Cd₂SeTe (space group R3m) by PET-OMAD-S+D3(BJ) (machine-learned potential) → lowest optical phonon at the zone centre (negative if imaginary) 23.90 cm⁻¹